First-principles data

the 180° (110) wall between ferroelectric domains of Pca21 orthorhombic Hf0.75Zr0.25O2 (with the tetragonal pattern kept and the polar layers in register, cations ordered with one Zr in each 12-atom cell) was studied in HSE06 on r²SCAN+rVV10 geometries (remark: not checked against measurements; the cell's two walls differ), where its wall energy equals 326.7 mJ/m² and its barrier for the whole wall to move one step (with oxygen staying in its cation tetrahedron) equals 56.7 mJ/m².
Within HSE06 on r²SCAN+rVV10 geometries, a free-standing (100) film of 3 cation layers cut from antipolar orthorhombic (Pbca) ZrO2 (indexed on a 10.1 × 5.3 × 5.1 Å cell, bare) (remark: not checked against measurements; it may have no barrier to the lower form; only metastable; the k-mesh can miss a band edge) is found to have an ionisation energy (face with the higher vacuum level) of 8.09 eV, an ionisation energy (face with the lower vacuum level) of 7.72 eV, an electron affinity (face with the higher vacuum level) of 3.30 eV, an electron affinity (face with the lower vacuum level) of 2.93 eV and a theoretical band gap (counting any surface states) of 4.78 eV.
Within HSE06 on r²SCAN geometries (VASP), interstitial Cu at the coherent twin boundary on (111) in Ge [Fd-3m, cubic] (charge +1) (remark: not checked against measurements) is found to have a segregation energy (on the lowest site in the fault, negative if bound) of -0.056 eV.
Cl_S in 3R-MoS2 [R3m, rhombohedral] (on the 3a site with 3 Mo neighbours at a mean 2.40 Å) was studied in DD-RSH-CAM, where its distance from the Cl atom to its nearest neighbour, Mo (charge 0) equals 2.46 Å, its displacement of the Cl atom from the lattice site (charge 0) equals 0.18 Å, its distance from the Cl atom to its nearest neighbour, Mo (charge -1) equals 2.56 Å and its displacement of the Cl atom from the lattice site (charge -1) equals 0.16 Å.